r²SCAN run on Fr2LiBiBr6 in Fm-3m finished: r2SCAN band gap before spin-orbit correction = 3.33 eV
r²SCAN run on SnB12H12 in C2/c, no. 15 finished: r2SCAN band gap before spin-orbit correction = 3.72 eV
r²SCAN run on C9H10Cl2N2 in P-1, no. 2 finished: r2SCAN band gap before spin-orbit correction = 2.49 eV
r²SCAN run on CaCd5Cl12 in C2/m, no. 12 finished: r2SCAN band gap before spin-orbit correction = 4.34 eV
r²SCAN run on Ba2SiSe4 in P21/c finished: r2SCAN band gap before spin-orbit correction = 2.70 eV
r²SCAN run on Ca3CoScO6 in R-3c, no. 167 finished: r2SCAN band gap before spin-orbit correction = 2.44 eV
r²SCAN run on ghiaraite (CaCl2·4H2O) finished: r2SCAN band gap before spin-orbit correction = 5.95 eV
r²SCAN run on Sc(NH3)3Cl3 in P-1, no. 2 finished: r2SCAN band gap before spin-orbit correction = 4.60 eV